DFT results

crystal	symmetry	case	method	remark	result	observed
Sn3PbO8	Cmmm	(100) facet, 10.2 Å thick film	HSE06@PBE	-	ionization energy 8.4 eV	-
Al2Ga3InN6	P3m1	-	PBE+D3(BJ)	-	computed widest gap near the Fermi level 0.927 eV; computed gap between filled and empty levels 0.927 eV	-
CuCo	P-6m2	(11-20) facet, 7.5 Å thick film	vdW-DF-cx	-	work function 4.3 eV	-
In3Al5N4P4	Cm	-	r²SCAN	doubtful: it includes the strain energy of another functional's geometry	energy of mixing from In2NP and Al2NP in the Pmc21 structure 82.81 meV/atom	-
fluorite-type SrF2	-	(311) facet, 10.6 Å thick film	GGA-PBEsol	doubtful: it includes the strain energy of another functional's geometry	surface energy 0.8 J/m2	SrF2 (fluorite, Fm-3m): surface energy 0.356 J/m² (controlled cleavage)
Ga11InLa2	Cm	-	revPBE	doubtful	density of states within about 0.4 eV of the Fermi level 0.181 states/eV per atom	-
ThB2C	R-3m	P substituting for B, 1 in 12	SevenNet-l3i5 (machine-learned potential)	-	substitution energy 0.3 eV	-
MoReS4	C2/m	sheet, 2 layers	GGA-PBE	-	work function 4.4 eV	-
KRbH2	R-3m	(11-20) facet, 8.3 Å thick film	r²SCAN	-	electron affinity 0.5 eV	-
PdKCsCl4	Imma	-	GGA-PBEsol	-	density 3.077 g/cm³; mean distance to the nearest neighbour 2.581 Å; lattice constant a 8.826 Å; lattice constant b 9.996 Å; lattice constant c 10.28 Å; mean distance from Cs to its 8 nearest neighbours 3.445 Å	-
NiAs-type PdSb	-	(11-20) facet, 6.1 Å thick film	LDA	-	surface energy 1.1 J/m2	-
V3B4	Immm	(100) facet, 4.4 Å thick film	GGA-PBEsol	-	work function 4.8 eV	-